Simulation summary

Formula	Space group	Method	Mass per unit volume [g/cm^3]	Formation energy with respect to competing phases [meV per atom]	Cohesive energy [eV per atom]	N(EF) [per eV per atom]
trigonal YZr2N3	P-3m1	r2SCAN	6.79	10	6.93	0.25